Relaxed structures from a DFT study of a Si dangling bond (backed by two Si and one Ge, a centre of the Pb family) near the interface of SiO2 on Si0.5Ge0.5(001) strained to Si

They can include metastable forms and reference structures, such as a clean host or a free molecule. Learned potentials proposed many of the starting structures, and made any amorphous part.

A reaction's end (FGe44H7O70Si89), relaxed in r2SCAN:
211
Lattice="10.8886 0 0 0 10.8886 0 0.5626 0.159 30.5215" pbc="T T T"
O 2.865 8.16 0.132
O 8.379 2.67 0.246
Si 4.41 4.144 0.627
Si 1.695 7.083 0.583
Si 3.936 9.321 0.623
Si 1.323 1.244 0.708
Si 7.503 7.351 0.747
Si 9.143 9.106 0.736
Si 7.285 1.544 0.761
Si 9.451 3.782 0.834
Si 2.803 5.391 1.858
Ge 5.622 8.227 1.934
Si 8.314 5.498 1.985
Ge 0.14 8.231 1.956
Si 2.813 10.879 2.001
Ge 5.726 2.8 2.051
Si 8.279 10.819 2.11
Ge 0.101 2.629 2.175
Ge 4.204 6.763 3.296
Ge 4.217 1.39 3.356
Si 1.532 4.083 3.387
Ge 9.71 6.794 3.421
Si 1.488 9.554 3.423
Si 7.024 4.164 3.468
Si 6.876 9.553 3.476
Ge 9.615 1.263 3.556
Si 2.873 8.174 4.732
Si 2.884 2.767 4.783
Si 8.318 2.765 4.849
Ge 0.168 5.396 4.843
Ge 5.553 5.436 4.824
Si 8.302 8.193 4.788
Ge 0.141 10.808 4.923
Ge 5.528 10.897 4.865
Ge 1.541 1.386 6.217
Ge 6.958 1.397 6.241
Si 4.19 4.087 6.23
Si 9.659 4.068 6.25
Ge 1.564 6.818 6.205
Ge 6.968 6.827 6.216
Si 4.147 9.509 6.209
Si 9.606 9.486 6.267
Ge 5.578 2.775 7.649
Si 2.863 5.425 7.634
Si 8.292 5.408 7.61
Ge 0.144 8.169 7.633
Ge 5.568 8.214 7.627
Si 2.828 10.852 7.615
Si 8.282 10.869 7.637
Ge 0.15 2.745 7.659
Ge 4.171 1.354 8.998
Si 1.538 4.085 9.044
Ge 9.642 6.766 9.019
Si 1.498 9.534 9.04
Si 6.939 9.552 9.044
Ge 9.623 1.353 9.061
Si 6.974 4.099 9.054
Ge 4.194 6.812 9.055
Si 2.874 2.738 10.425
Ge 11.024 5.387 10.446
Si 2.845 8.218 10.444
Si 8.291 8.169 10.377
Ge 5.54 10.895 10.437
Si 8.292 2.759 10.468
Ge 5.59 5.419 10.469
Ge 11.008 10.844 10.474
Ge 1.553 1.359 11.843
Si 4.201 4.06 11.848
Ge 1.524 6.796 11.834
Si 9.571 9.482 11.81
Ge 6.891 1.409 11.868
Si 9.654 4.071 11.875
Ge 6.999 6.823 11.856
Si 4.161 9.579 11.853
Si 2.892 5.41 13.222
Ge 10.942 8.131 13.206
Ge 5.585 8.257 13.192
Si 8.18 10.797 13.164
Ge 11.059 2.726 13.251
Si 8.33 5.423 13.274
Si 2.857 10.898 13.32
Ge 5.529 2.791 13.373
Ge 9.59 1.23 14.465
Si 1.569 4.098 14.633
Ge 4.281 6.818 14.581
Si 1.453 9.453 14.551
Si 7.001 4.148 14.716
Si 6.874 9.558 14.696
Ge 4.141 1.4 14.849
Ge 9.621 6.794 14.752
Si 8.339 2.633 15.908
Si 2.792 8.107 15.902
Si 10.927 10.735 15.852
Ge 11.094 5.385 16.082
Ge 5.826 5.717 16.111
Si 8.257 8.255 16.081
Si 2.998 3.042 16.207
Ge 5.557 10.886 16.244
O 1.023 0.981 16.511
Si 9.986 3.63 17.213
Si 7.306 1.177 17.419
Si 4.25 4.625 17.369
Si 1.815 6.567 17.371
Si 3.934 9.487 17.353
Si 9.44 9.765 17.371
Si 0.716 2.048 17.689
O 2.194 2.755 17.684
Ge 6.952 7.196 17.785
O 3.068 5.649 17.902
O 8.404 10.935 17.905
F 2.749 10.303 18.112
H 9.517 4.037 18.547
H 3.439 2.01 18.707
O 6.934 2.094 18.705
O 5.052 4.058 18.667
O 1.111 7.224 18.682
O 9.992 8.974 18.702
Si 5.317 8.529 18.933
O 11.21 1.216 19.02
O 4.199 1.502 19.028
H 3.799 0.722 19.419
Si 6.327 3.406 19.419
Si 10.649 7.679 19.438
O 7.529 4.511 19.526
O 9.608 6.424 19.469
Si 8.025 6.053 19.691
O 5.816 9.861 19.782
O 4.786 7.472 20.077
Si 10.952 1.218 20.613
O 5.875 3.027 20.908
O 11.083 8.133 20.928
O 9.37 1.146 20.995
O 0.705 2.583 21.16
O 0.759 10.764 21.218
O 7.793 6.406 21.277
Si 5.662 10.341 21.332
O 4.675 0.701 21.567
O 3.283 2.924 21.566
Si 4.598 7.587 21.688
Si 4.746 2.305 21.801
O 7.112 10.795 21.833
O 1.61 4.936 21.908
Si 11.007 9.43 21.89
O 3.061 7.231 22.028
Si 8.645 0.231 22.13
Si 1.801 3.317 22.084
O 5.02 9.088 22.141
O 9.441 9.713 22.199
O 5.532 6.549 22.487
Si 7.068 6.103 22.701
Si 2.337 6.036 22.844
O 7.112 4.54 23.151
O 5.247 2.586 23.321
O 0.881 9.14 23.276
O 8.737 0.991 23.544
O 1.502 2.807 23.586
O 3.474 5.206 23.639
O 1.336 6.655 23.945
O 7.701 6.991 23.9
Si 6.277 3.536 24.127
H 1.992 3.183 24.324
Si 0.696 8.048 24.453
O 10.034 7.779 24.731
Si 8.121 1.219 25.012
O 7.248 2.582 24.999
O 5.429 4.45 25.166
Si 3.966 5.123 25.165
Si 8.611 7.238 25.214
O 7.219 10.811 25.43
O 2.835 4.173 25.845
O 4.038 6.592 25.823
O 1.382 8.582 25.797
O 9.369 1.429 26.019
O 8.772 5.829 26.016
O 7.995 8.377 26.197
O 5.469 8.832 26.199
H 2.817 10.601 26.329
Si 6.91 9.56 26.425
O 0.803 2.683 26.655
Si 4.566 7.674 26.908
Si 2.159 9.435 26.929
Si 10.198 2.238 27.139
Si 2.077 3.556 27.128
O 9.4 3.616 27.476
Si 9.002 5.193 27.488
O 3.286 8.428 27.559
O 3.139 2.602 27.883
O 5.3 4.161 27.917
O 6.937 10.173 27.931
O 5.434 6.842 28.006
O 1.107 9.953 28.049
O 1.652 4.781 28.082
O 5.418 1.459 28.241
O 10.209 6.038 28.199
O 7.625 5.35 28.316
O 10.386 1.2 28.377
Si 4.602 2.822 28.529
Si 6.042 5.454 28.585
Si 6.18 0.237 28.996
Si 0.608 5.535 29.053
Si 11.044 10.77 29.07
O 9.926 9.76 29.683
O 1.424 6.73 29.775
H 7.762 7.278 29.838
O 5.108 10.226 29.816
O 7.263 0.92 29.975
O 4.473 3.118 30.117
O 10.937 4.468 30.121
H 2.456 2.319 30.245
O 5.772 5.389 30.191
O 0.985 0.33 30.379

A reaction's end (FGe44H7O70Si89), relaxed in r2SCAN:
211
Lattice="10.8886 0 0 0 10.8886 0 0.5626 0.159 30.5215" pbc="T T T"
O 2.867 8.152 0.136
O 8.38 2.662 0.25
Si 4.403 4.136 0.629
Si 1.696 7.077 0.585
Si 3.937 9.315 0.624
Si 1.318 1.234 0.705
Si 9.141 9.096 0.741
Si 7.285 1.535 0.76
Si 9.45 3.775 0.839
Si 7.503 7.342 0.752
Si 2.803 5.386 1.863
Ge 5.623 8.223 1.936
Ge 5.725 2.792 2.048
Si 8.314 5.49 1.99
Ge 0.141 8.225 1.959
Si 2.813 10.873 2
Si 8.282 10.814 2.112
Ge 0.106 2.625 2.175
Ge 4.208 6.758 3.299
Ge 4.22 1.383 3.355
Si 1.535 4.077 3.389
Ge 9.714 6.787 3.422
Si 1.491 9.548 3.425
Si 7.024 4.155 3.468
Si 6.881 9.547 3.477
Ge 9.621 1.257 3.556
Si 2.879 8.17 4.734
Si 2.89 2.762 4.783
Si 8.324 2.76 4.85
Ge 0.174 5.392 4.844
Ge 5.559 5.43 4.826
Si 8.309 8.188 4.788
Ge 0.148 10.804 4.925
Ge 5.535 10.893 4.864
Ge 1.551 1.38 6.219
Ge 6.964 1.391 6.24
Si 4.196 4.081 6.231
Si 9.666 4.064 6.25
Ge 1.571 6.813 6.206
Ge 6.976 6.821 6.216
Si 4.158 9.505 6.21
Si 9.613 9.481 6.267
Ge 5.587 2.77 7.649
Si 2.871 5.421 7.635
Si 8.304 5.406 7.611
Ge 0.152 8.167 7.633
Ge 5.58 8.211 7.626
Si 2.845 10.85 7.617
Si 8.291 10.864 7.637
Ge 0.161 2.742 7.658
Ge 4.185 1.353 9.007
Si 1.547 4.082 9.046
Si 6.987 4.094 9.049
Ge 9.652 6.765 9.022
Si 1.515 9.528 9.034
Si 6.951 9.548 9.046
Ge 9.635 1.349 9.057
Ge 4.207 6.807 9.052
Si 2.888 2.741 10.431
Ge 11.036 5.387 10.447
Si 2.858 8.212 10.44
Si 8.304 8.17 10.384
Ge 5.557 10.892 10.444
Si 8.305 2.755 10.464
Ge 5.606 5.415 10.462
Ge 11.031 10.845 10.462
Ge 1.564 1.358 11.844
Si 4.221 4.064 11.849
Ge 1.543 6.789 11.835
Si 9.605 9.485 11.8
Ge 6.917 1.404 11.873
Si 9.661 4.071 11.872
Ge 7.009 6.816 11.855
Si 4.171 9.573 11.85
Ge 11.074 2.736 13.248
Si 2.916 5.413 13.229
Ge 10.964 8.128 13.201
Ge 5.592 8.246 13.187
Si 8.237 10.807 13.162
Si 8.34 5.418 13.276
Si 2.868 10.893 13.317
Ge 5.55 2.791 13.368
Ge 9.615 1.261 14.495
Si 1.593 4.089 14.63
Ge 4.282 6.833 14.601
Si 1.464 9.453 14.556
Si 6.928 9.539 14.65
Si 7.005 4.152 14.725
Ge 9.642 6.79 14.742
Ge 4.167 1.391 14.835
Si 8.346 2.655 15.941
Si 2.813 8.141 15.939
Si 10.92 10.719 15.86
Ge 11.133 5.403 16.067
Ge 5.818 5.708 16.121
Si 8.259 8.228 16.069
Si 3.008 3.016 16.21
Ge 5.631 10.865 16.165
O 1.064 0.862 16.646
Si 10.027 3.651 17.197
Si 4.026 9.536 17.336
Si 7.308 1.162 17.415
Si 4.233 4.603 17.362
Si 1.83 6.581 17.391
Si 9.424 9.743 17.357
H 2.289 0.106 17.582
Si 0.737 2.066 17.715
O 2.235 2.706 17.683
Ge 6.953 7.18 17.773
O 3.07 5.639 17.908
O 8.412 10.93 17.904
O 2.985 10.578 18.129
O 5.011 3.966 18.639
H 9.616 4.037 18.557
O 6.808 2.01 18.715
O 1.106 7.206 18.703
O 9.999 8.958 18.675
Si 5.353 8.532 18.937
O 11.164 1.285 19.051
Si 6.318 3.396 19.396
O 7.54 4.473 19.433
Si 10.64 7.673 19.445
O 9.6 6.415 19.469
H 2.767 10.032 19.562
Si 8.018 6.023 19.662
O 5.907 9.863 19.745
O 4.887 7.462 20.091
F 2.885 9.477 20.337
Si 10.887 1.302 20.644
O 5.844 3.086 20.891
O 11.035 8.163 20.929
O 9.299 1.246 21.004
O 0.654 2.664 21.176
O 7.756 6.327 21.247
O 0.658 10.84 21.25
O 4.623 0.781 21.343
Si 5.627 10.409 21.256
O 3.255 2.983 21.529
Si 4.619 7.658 21.687
Si 4.707 2.341 21.763
O 7.028 10.948 21.835
O 1.601 5.002 21.905
Si 10.927 9.475 21.869
O 3.09 7.27 22.024
Si 8.582 0.285 22.111
Si 1.781 3.382 22.075
O 5.042 9.166 22.118
O 9.338 9.742 22.104
O 5.548 6.642 22.537
Si 7.054 6.098 22.699
Si 2.35 6.093 22.837
O 7.043 4.535 23.15
O 5.212 2.549 23.291
O 0.767 9.197 23.274
O 8.746 0.968 23.56
O 1.505 2.86 23.576
O 3.467 5.233 23.635
O 1.357 6.727 23.935
O 7.778 6.955 23.868
Si 6.23 3.506 24.115
H 1.987 3.243 24.317
Si 0.689 8.102 24.454
O 10.058 7.778 24.821
Si 8.103 1.204 25.013
O 7.212 2.555 24.975
O 5.377 4.395 25.17
Si 3.938 5.117 25.163
Si 8.619 7.219 25.223
O 7.205 10.793 25.43
O 2.787 4.181 25.829
O 4.036 6.573 25.843
O 1.425 8.676 25.756
O 9.335 1.432 26.036
O 8.758 5.809 26.027
O 7.956 8.347 26.187
O 5.441 8.831 26.21
Si 6.89 9.545 26.423
H 2.874 10.64 26.422
O 0.784 2.67 26.667
Si 4.551 7.665 26.922
Si 2.177 9.462 26.947
Si 2.06 3.549 27.124
Si 10.178 2.229 27.152
O 9.389 3.609 27.501
Si 8.995 5.187 27.502
O 3.266 8.409 27.573
O 3.142 2.605 27.864
O 5.302 4.161 27.923
O 6.929 10.163 27.929
O 5.428 6.844 28.022
O 1.646 4.769 28.089
O 1.1 9.95 28.058
O 5.416 1.458 28.247
O 10.205 6.034 28.206
O 7.622 5.353 28.335
O 10.368 1.188 28.387
Si 4.598 2.823 28.525
Si 6.038 5.455 28.596
Si 6.178 0.231 28.994
Si 0.605 5.529 29.058
Si 11.033 10.761 29.077
O 9.918 9.744 29.687
O 1.425 6.723 29.779
H 7.763 7.272 29.844
O 5.105 10.222 29.818
O 7.264 0.91 29.975
O 4.457 3.119 30.114
O 10.935 4.465 30.128
H 2.448 2.295 30.228
O 5.766 5.386 30.202
O 0.965 0.32 30.393

A reaction's end (FGe44H7O70Si89), relaxed in r2SCAN:
211
Lattice="10.8886 0 0 0 10.8886 0 0.5626 0.159 30.5215" pbc="T T T"
O 2.865 8.159 0.132
O 8.379 2.669 0.247
Si 4.41 4.144 0.627
Si 1.694 7.082 0.583
Si 3.936 9.32 0.623
Si 1.322 1.243 0.708
Si 7.502 7.35 0.747
Si 9.142 9.105 0.735
Si 7.285 1.544 0.761
Si 9.45 3.781 0.834
Si 2.803 5.39 1.858
Ge 5.622 8.227 1.934
Si 8.313 5.497 1.985
Ge 0.139 8.231 1.956
Si 2.813 10.878 2.001
Ge 5.726 2.8 2.051
Si 8.279 10.819 2.11
Ge 0.101 2.629 2.175
Ge 4.204 6.763 3.296
Ge 4.217 1.39 3.356
Si 1.532 4.083 3.387
Ge 9.71 6.794 3.421
Si 1.487 9.554 3.423
Si 7.024 4.164 3.468
Si 6.876 9.552 3.477
Ge 9.615 1.263 3.556
Si 2.873 8.173 4.732
Si 2.884 2.767 4.784
Si 8.318 2.765 4.849
Ge 0.168 5.396 4.843
Ge 5.553 5.435 4.824
Si 8.302 8.193 4.788
Ge 0.141 10.808 4.923
Ge 5.528 10.897 4.865
Ge 1.541 1.386 6.217
Ge 6.958 1.397 6.241
Si 4.19 4.087 6.23
Si 9.659 4.068 6.25
Ge 1.564 6.818 6.205
Ge 6.968 6.827 6.216
Si 4.147 9.508 6.209
Si 9.606 9.486 6.267
Ge 5.578 2.774 7.649
Si 2.863 5.425 7.634
Si 8.292 5.408 7.61
Ge 0.144 8.169 7.633
Ge 5.568 8.214 7.627
Si 2.828 10.852 7.615
Si 8.283 10.868 7.637
Ge 0.15 2.745 7.659
Ge 4.171 1.354 8.998
Si 1.538 4.085 9.044
Ge 9.642 6.765 9.019
Si 1.498 9.533 9.04
Si 6.939 9.552 9.044
Ge 9.623 1.353 9.061
Si 6.974 4.099 9.054
Ge 4.194 6.812 9.055
Si 2.875 2.738 10.425
Ge 11.024 5.387 10.446
Si 2.845 8.218 10.444
Si 8.291 8.169 10.377
Ge 5.54 10.895 10.437
Si 8.292 2.759 10.468
Ge 5.59 5.419 10.469
Ge 11.008 10.844 10.474
Ge 1.554 1.359 11.843
Si 4.201 4.059 11.849
Ge 1.524 6.796 11.834
Si 9.572 9.482 11.809
Ge 6.891 1.409 11.868
Si 9.654 4.071 11.875
Ge 6.999 6.823 11.855
Si 4.161 9.579 11.853
Si 2.892 5.41 13.222
Ge 10.942 8.131 13.205
Ge 5.585 8.257 13.193
Si 8.181 10.797 13.163
Ge 11.059 2.726 13.251
Si 8.33 5.424 13.274
Si 2.857 10.898 13.32
Ge 5.529 2.791 13.373
Ge 9.59 1.23 14.465
Si 1.569 4.097 14.633
Ge 4.282 6.818 14.581
Si 1.453 9.453 14.551
Si 7.002 4.148 14.716
Si 6.875 9.558 14.696
Ge 4.142 1.4 14.85
Ge 9.622 6.794 14.752
Si 8.339 2.633 15.908
Si 2.792 8.106 15.901
Si 10.927 10.736 15.852
Ge 11.095 5.384 16.082
Ge 5.827 5.717 16.112
Si 8.257 8.255 16.081
Si 2.998 3.042 16.207
Ge 5.558 10.885 16.243
O 1.023 0.983 16.509
Si 9.986 3.63 17.213
Si 7.306 1.177 17.419
Si 4.251 4.625 17.369
Si 1.815 6.567 17.371
Si 3.935 9.486 17.351
Si 9.441 9.765 17.371
Si 0.716 2.048 17.689
O 2.195 2.755 17.685
Ge 6.952 7.196 17.786
O 3.068 5.649 17.902
O 8.405 10.936 17.905
F 2.751 10.307 18.108
H 9.517 4.036 18.547
H 3.44 2.013 18.711
O 6.934 2.095 18.703
O 5.052 4.059 18.668
O 1.111 7.225 18.682
O 9.993 8.975 18.703
Si 5.316 8.529 18.933
O 11.21 1.215 19.019
O 4.2 1.505 19.032
H 3.799 0.715 19.403
Si 6.327 3.407 19.42
Si 10.65 7.68 19.438
O 7.53 4.512 19.527
O 9.608 6.425 19.469
Si 8.025 6.053 19.691
O 5.812 9.862 19.781
O 4.786 7.472 20.077
Si 10.953 1.218 20.613
O 5.878 3.026 20.909
O 11.084 8.133 20.928
O 9.371 1.147 20.995
O 0.707 2.583 21.158
O 0.76 10.764 21.218
O 7.794 6.407 21.277
Si 5.662 10.342 21.332
O 4.675 0.701 21.57
O 3.285 2.926 21.564
Si 4.598 7.588 21.688
Si 4.746 2.306 21.8
O 7.113 10.794 21.83
O 1.61 4.936 21.908
Si 11.008 9.431 21.89
O 3.061 7.231 22.028
Si 8.646 0.231 22.13
Si 1.802 3.318 22.083
O 5.02 9.089 22.141
O 9.441 9.714 22.199
O 5.533 6.549 22.487
Si 7.068 6.104 22.702
Si 2.337 6.037 22.845
O 7.113 4.541 23.152
O 5.247 2.588 23.321
O 0.882 9.14 23.277
O 8.736 0.991 23.544
O 1.503 2.805 23.584
O 3.474 5.207 23.64
O 1.336 6.655 23.945
O 7.702 6.992 23.9
Si 6.277 3.537 24.127
H 1.993 3.182 24.323
Si 0.696 8.049 24.454
O 10.034 7.779 24.732
Si 8.12 1.219 25.012
O 7.248 2.582 24.999
O 5.429 4.451 25.166
Si 3.965 5.123 25.165
Si 8.611 7.239 25.214
O 7.218 10.811 25.43
O 2.835 4.173 25.845
O 4.037 6.592 25.824
O 1.383 8.584 25.797
O 9.368 1.429 26.019
O 8.772 5.83 26.016
O 7.995 8.377 26.197
O 5.469 8.832 26.199
H 2.817 10.602 26.331
Si 6.91 9.561 26.425
O 0.802 2.683 26.654
Si 4.566 7.674 26.909
Si 2.16 9.436 26.93
Si 10.197 2.237 27.138
Si 2.077 3.555 27.128
O 9.4 3.616 27.476
Si 9.002 5.193 27.488
O 3.286 8.428 27.56
O 3.138 2.602 27.884
O 5.298 4.16 27.917
O 6.937 10.173 27.931
O 5.433 6.842 28.006
O 1.651 4.781 28.081
O 1.108 9.954 28.05
O 5.417 1.459 28.241
O 10.208 6.038 28.2
O 7.625 5.349 28.316
O 10.385 1.2 28.377
Si 4.601 2.822 28.529
Si 6.041 5.453 28.585
Si 6.18 0.237 28.996
Si 0.607 5.534 29.053
Si 11.044 10.771 29.071
O 9.926 9.76 29.683
O 1.424 6.73 29.775
H 7.761 7.277 29.838
O 5.108 10.225 29.816
O 7.262 0.92 29.976
O 4.472 3.118 30.118
O 10.937 4.467 30.121
H 2.455 2.318 30.245
O 5.772 5.389 30.191
O 0.983 0.33 30.38

A reaction's end (FGe44H7O70Si89), relaxed in r2SCAN:
211
Lattice="10.8886 0 0 0 10.8886 0 0.5626 0.159 30.5215" pbc="T T T"
O 2.867 8.152 0.136
O 8.38 2.662 0.249
Si 4.401 4.138 0.626
Si 1.696 7.076 0.585
Si 3.938 9.314 0.623
Si 1.319 1.232 0.704
Si 9.141 9.095 0.741
Si 7.285 1.535 0.756
Si 9.45 3.774 0.839
Si 7.502 7.341 0.754
Si 2.803 5.386 1.865
Ge 5.623 8.222 1.938
Ge 5.724 2.793 2.045
Si 8.314 5.489 1.991
Ge 0.142 8.224 1.959
Si 2.814 10.872 2
Si 8.28 10.814 2.111
Ge 0.106 2.622 2.175
Ge 4.206 6.758 3.302
Ge 4.22 1.384 3.355
Si 1.534 4.076 3.391
Ge 9.714 6.787 3.424
Si 1.491 9.548 3.426
Si 7.023 4.154 3.469
Si 6.88 9.547 3.479
Ge 9.618 1.257 3.557
Si 2.878 8.171 4.738
Si 2.89 2.761 4.785
Ge 0.173 5.392 4.846
Ge 5.558 5.43 4.827
Si 8.308 8.188 4.79
Si 8.323 2.76 4.853
Ge 0.146 10.803 4.926
Ge 5.534 10.894 4.865
Ge 1.549 1.38 6.219
Ge 6.963 1.391 6.244
Si 4.195 4.081 6.233
Ge 1.57 6.813 6.21
Ge 6.976 6.822 6.218
Si 4.157 9.508 6.213
Si 9.666 4.065 6.254
Si 9.612 9.481 6.269
Si 2.871 5.421 7.638
Si 8.302 5.407 7.615
Ge 0.15 8.166 7.638
Ge 5.58 8.212 7.628
Si 2.84 10.851 7.62
Si 8.291 10.865 7.64
Ge 0.164 2.744 7.661
Ge 5.585 2.771 7.653
Ge 4.176 1.359 9.01
Ge 9.649 6.765 9.028
Si 1.513 9.527 9.041
Si 6.95 9.549 9.049
Ge 9.636 1.351 9.058
Si 1.548 4.083 9.053
Si 6.985 4.096 9.054
Ge 4.206 6.809 9.055
Si 2.889 2.749 10.445
Si 2.856 8.208 10.448
Si 8.302 8.172 10.391
Ge 5.546 10.891 10.439
Si 8.308 2.757 10.465
Ge 5.605 5.419 10.467
Ge 11.034 5.385 10.453
Ge 11.03 10.848 10.468
Ge 1.542 6.782 11.846
Si 9.604 9.487 11.807
Ge 1.563 1.362 11.851
Ge 6.907 1.407 11.858
Si 4.223 4.078 11.868
Si 9.663 4.069 11.881
Ge 7.007 6.817 11.864
Si 4.169 9.572 11.853
Si 8.212 10.807 13.148
Ge 10.968 8.132 13.206
Ge 5.583 8.243 13.197
Ge 11.066 2.727 13.262
Si 2.912 5.418 13.261
Si 8.343 5.421 13.283
Si 2.866 10.891 13.319
Ge 5.571 2.802 13.368
Ge 9.582 1.25 14.482
Ge 4.269 6.859 14.636
Si 1.464 9.455 14.564
Si 1.585 4.078 14.655
Si 7.023 4.155 14.745
Ge 9.644 6.796 14.745
Si 6.926 9.535 14.653
Ge 4.183 1.397 14.814
Si 10.907 10.726 15.839
Si 8.389 2.673 15.966
Si 2.816 8.196 15.988
Ge 11.142 5.423 16.076
Ge 5.816 5.711 16.128
Si 8.267 8.237 16.076
Si 3.027 2.994 16.209
Ge 5.651 10.891 16.16
O 1.004 0.955 16.518
Si 10.079 3.67 17.239
Si 7.332 1.177 17.42
Si 4.232 4.599 17.365
Si 1.838 6.598 17.404
Si 4.042 9.614 17.37
Si 9.439 9.752 17.365
Si 0.767 2.036 17.701
O 2.33 2.557 17.709
Ge 6.958 7.179 17.773
O 3.061 5.626 17.912
O 8.419 10.932 17.914
H 3.01 0.732 17.998
O 3.076 10.682 18.231
O 5.008 3.957 18.643
H 9.638 4.047 18.591
O 6.809 2.008 18.722
O 1.11 7.196 18.725
O 10.007 8.958 18.682
Si 5.365 8.538 18.933
O 11.175 1.228 19.018
Si 6.321 3.397 19.398
O 7.541 4.475 19.43
O 9.6 6.419 19.477
Si 10.643 7.674 19.455
H 2.817 10.086 19.642
Si 8.019 6.026 19.665
O 5.934 9.857 19.751
O 4.888 7.468 20.084
F 2.865 9.441 20.349
Si 10.899 1.285 20.613
O 5.851 3.088 20.895
O 11.033 8.162 20.942
O 9.314 1.242 20.989
O 0.674 2.658 21.114
O 4.634 0.775 21.33
O 7.755 6.322 21.251
Si 5.646 10.406 21.258
O 0.672 10.839 21.251
O 3.262 2.972 21.518
Si 4.62 7.66 21.681
Si 4.715 2.335 21.761
O 7.041 10.954 21.841
O 1.609 4.997 21.878
Si 10.938 9.478 21.877
Si 1.78 3.377 22.041
O 3.091 7.27 22.018
Si 8.596 0.296 22.11
O 5.052 9.165 22.117
O 9.351 9.753 22.118
O 5.543 6.637 22.529
Si 7.048 6.093 22.699
Si 2.349 6.087 22.82
O 7.037 4.529 23.151
O 5.212 2.538 23.29
O 0.78 9.199 23.281
O 1.479 2.853 23.538
O 8.754 0.992 23.554
O 3.461 5.226 23.624
O 1.348 6.716 23.916
O 7.763 6.951 23.873
Si 6.225 3.501 24.116
H 1.953 3.232 24.286
Si 0.687 8.089 24.448
O 10.051 7.771 24.8
Si 8.105 1.207 25.009
O 7.207 2.553 24.981
O 5.366 4.388 25.166
Si 3.93 5.115 25.154
Si 8.617 7.215 25.22
O 7.213 10.788 25.416
O 2.775 4.184 25.821
O 4.033 6.573 25.831
O 1.415 8.643 25.763
O 9.334 1.431 26.036
O 8.761 5.807 26.027
O 7.961 8.347 26.187
O 5.446 8.827 26.199
Si 6.894 9.545 26.415
H 2.856 10.626 26.395
O 0.783 2.669 26.663
Si 4.553 7.663 26.911
Si 2.171 9.449 26.939
Si 2.057 3.55 27.119
Si 10.178 2.228 27.152
O 9.391 3.608 27.503
Si 8.996 5.186 27.503
O 3.271 8.41 27.565
O 3.141 2.607 27.856
O 5.304 4.159 27.919
O 6.927 10.167 27.919
O 5.429 6.84 28.011
O 1.643 4.768 28.087
O 1.1 9.944 28.053
O 5.412 1.456 28.247
O 10.205 6.034 28.208
O 7.623 5.353 28.335
O 10.371 1.185 28.385
Si 4.596 2.823 28.522
Si 6.037 5.454 28.591
Si 6.178 0.23 28.991
Si 0.605 5.528 29.058
Si 11.035 10.757 29.075
O 9.92 9.743 29.687
O 1.427 6.722 29.778
H 7.762 7.271 29.845
O 5.11 10.218 29.817
O 7.265 0.91 29.97
O 4.453 3.122 30.111
O 10.937 4.465 30.13
H 2.448 2.297 30.23
O 5.762 5.389 30.197
O 0.972 0.316 30.388
